Calculated properties

[WO(C<sub>2</sub>O<sub>4</sub>)<sub>3</sub>]²⁻ in aqueous solution, pentagonal bipyramidal, singlet, ligand bound by 6 carboxyl O; ligand, in any protonation state: oxalate by ωB97M-V/SMD//B3LYP-D4 with no outer waters -> highest occupied MO energy -10.289 eV, E<sub>LUMO</sub> (possibly a diffuse state) -0.609 eV, ΔG<sub>solv</sub> (implicit solvent) -613.3 kJ/mol, molecular dipole moment referenced to the center of mass 6.16 D
aqueous [Fe(NH2OH)2(H2O)4]²⁺, octahedral, quintet, ligand bound by 1 O on N and 1 amine N, protonated at O on N and amine N; ligand, in any protonation state: hydroxylamine by ωB97M-V/SMD//B3LYP-D4 with no outer waters -> highest occupied MO energy -8.757 eV, E<sub>LUMO</sub> (possibly a diffuse state) 0.397 eV, ΔG<sub>solv</sub> (implicit solvent) -888.5 kJ/mol, molecular dipole moment referenced to the center of mass 10.59 D
[Ce(C<sub>6</sub>H<sub>4</sub>O<sub>2</sub>)<sub>2</sub>(C<sub>6</sub>H<sub>5</sub>O<sub>2</sub>)(OH)]3- (solvent: water), roughly octahedral, doublet, ligand bound by 5 phenolic O, protonated at phenolic O; ligand, in any protonation state: catecholate by ωB97M-V/SMD//B3LYP-D4 with no outer waters -> highest occupied MO energy -6.723 eV, E<sub>LUMO</sub> (possibly a diffuse state) 0.768 eV, ΔG<sub>solv</sub> (implicit solvent) -1416.9 kJ/mol, molecular dipole moment referenced to the center of mass 3.51 D
neutral complex [Sr(C<sub>2</sub>H<sub>3</sub>O<sub>2</sub>)(OH)(H<sub>2</sub>O)<sub>6</sub>] in water, distorted capped square antiprismatic, singlet, ligand bound by 2 carboxyl O; ligand, in any protonation state: acetate by ωB97M-V/SMD//B3LYP-D4 with no outer waters -> highest occupied MO energy -10.053 eV, E<sub>LUMO</sub> (possibly a diffuse state) 0.434 eV, ΔG<sub>solv</sub> (implicit solvent) -153.2 kJ/mol, molecular electric dipole moment 8.55 D